DFT results

compound	space group	system	theory	remark	result
RhGe	Pnma	-	r2SCAN meta-GGA	-	logarithmic average phonon frequency ω_log in r2SCAN 11.2 meV; r2SCAN London penetration depth λ_L in the clean limit 60 nm; ξ_clean (r²SCAN) 184 nm; r2SCAN superconducting gap anisotropy on the Fermi surface 69 %; λ_ep⟨(ħω)²⟩ with the r²SCAN functional 152 meV²
YAgBi2	P4/nmm	-	r2SCAN meta-GGA	-	net spin moment 0.00 μB/atom
(121̄)-oriented La₃YSc₄O₁₂ surface	No. 6	-	r2SCAN meta-GGA	-	specific surface energy 1.26 J/m^2
Co3Sn4	C2/m	(001) surface	r2SCAN meta-GGA	-	specific surface energy 1.07 J/m^2
BaGdPd₂P₂	No. 194	-	r2SCAN meta-GGA	the magnetic order is undecided	net spin moment 0.00 μB/atom
V₆AlGe	No. 123	-	r2SCAN meta-GGA	-	net spin moment 0.00 μB/atom
Tb3P2S	Immm	-	r2SCAN meta-GGA	-	λ⟨ω²⟩ (r2SCAN, with any SOC correction) 136 meV²; ω_ln 19.5 meV
(100)-oriented ordered MgTe₀.₇₅Se₀.₂₅ surface	No. 215	-	r²SCAN+rVV10	-	specific surface energy 0.69 J/m^2
YAlCO	No. 186	-	r²SCAN+rVV10	-	net spin moment 0.00 μB/atom
Y₂SnSb	No. 63	-	r²SCAN+rVV10	-	B_0 67 GPa
BaTi2As2O	P4/mmm	(001) surface	r2SCAN meta-GGA	-	work function φ 1.26 eV
Sc₂CuSe	No. 62	temperature: 300	Boltzmann equation in PET-MAD, on a structure that the potential relaxed and DFT didn't	-	relative coherence contribution to the lattice thermal conductivity at room temperature (BTE, machine-learned potential) 6.46 %; four-phonon scattering fraction for heat-carrying phonons at room temperature (BTE, MLIP) 6.4 %; Λ_50 at room temperature (phonon BTE, MLIP) 14.9 nm; κ_L along a at room temperature (MLIP, BTE) 3.47 W/m-K; MLIP-BTE κ_l ∥ b at room temperature 5.66 W/m-K; κ_L,c(300 K) from MLIP + phonon BTE 5.05 W/m-K
Sr4Ir6O19	I23	-	r2SCAN meta-GGA	-	E_f -1.56 eV atom⁻¹
Ho₆PuO₁₂	No. 148	-	r²SCAN with the gap of HSE06, with independent particles	-	248 nm k value of the film 0.35; n_film(248 nm) 2.25
InGeTe	No. 166	-	Boltzmann equation in r²SCAN+rVV10	-	Wigner coherence term as a fraction of the total lattice thermal conductivity at room temperature (r2SCAN, Boltzmann transport) 0.30 %; mean relative spectral width of the phonon modes at room temperature from Boltzmann transport theory at the r²SCAN level 0.56 %
(111)-oriented Au₂Cd₃In surface	No. 26	-	r2SCAN meta-GGA	-	specific surface energy 0.65 J/m^2
ScAsO3	Pnma	-	TASK	-	theoretical TASK lowest direct band gap minus fundamental band gap 0.48 eV
ZnNi₂O₃(O₂)	No. 12	-	r2SCAN meta-GGA	-	B_0 97 GPa
Cd₂SiS₄	No. 82	-	r²SCAN+rVV10	-	atomic volume 22.6 Å³/atom
(111)-oriented B2 ScPd surface	-	-	r2SCAN meta-GGA	-	specific surface energy 1.46 J/m^2
scheelite-type yttrium vanadate	-	-	r²SCAN+rVV10	-	net spin moment 0.00 μB/atom
Sc5Sb4Te	Immm	(105) surface	r²SCAN+rVV10	-	work function φ 3.95 eV
AgHgAsO4	Cmcm	-	r2SCAN meta-GGA	-	atomic volume 14.1 Å³/atom
ordered BeTe₀.₇₅Se₀.₂₅	No. 115	-	HSE06 hybrid DFT	-	theoretical smallest direct band-gap energy E_g,dir 2.60 eV; mass density 4.93 g/cm³; formation energy ΔE_cp relative to the most competing phases 28 meV atom⁻¹